First-principles data

crystal, system, method, remark, adsorption energy (negative if bound) [eV]
Ti(NEtMe)4 adsorbed on α-cristobalite SiO2(101) with 4.9 single silanols per nm², "coverage 0.61 per nm², intact", HSE06-D3//r2SCAN+rVV10, "the same calculation in r2SCAN+rVV10 missed its lab check; at best metastable, as a reacted form is lower in r2SCAN+rVV10", -1.23
"benzotriazole adsorbed on hydroxylated α-Al2O3(0001), with 15.3 bridging OH per nm²", "coverage 0.73 per nm², intact", RPBE-D3//r2SCAN+rVV10, not checked against measurements, -0.99
AlCl3 adsorbed on amorphous HfO2 with 6.7 OH per nm², "coverage 0.84 per nm², intact", RPBE-D3//r2SCAN+rVV10, "not checked against measurements; one small patch, and a learned potential made the glass; counts from the monomer, though the vapour can be largely dimers; a bond of the surface opens", -2.47
"H2O2 adsorbed on Si(100)-(2×1), with one F on each dimer atom", "coverage 0.85 per nm², intact", rev-vdW-DF2//r2SCAN+rVV10, "not checked against measurements; at best metastable, as a reacted form is lower in r2SCAN+rVV10", -0.39